Simulation summary

* ordered Cs0.5Li0.5Cl (P4/nmm): DFT-HSE06 volume 29.0 A^3/atom
* sodium gallium arsenide (NaGaAs) (C2/m): DFT-HSE06 volume 23.4 A^3/atom
* titanium tantalum nickel silicide (TiTaNi2Si4) (Pmm2): DFT-r2SCAN volume 13.3 A^3/atom
* sodium samarium bromide (Na3SmBr6) (R-3): DFT-r2SCAN volume 31.9 A^3/atom